First-principles data

La₂CoAlO₆ [#148] by PBEsol (remark: without LO-TO splitting) → highest optical phonon frequency at Γ 744 1/cm
Mg₂Pd₃Zn₄ [#12] by PBEsol (remark: without LO-TO splitting) → highest optical phonon frequency at Γ 293 1/cm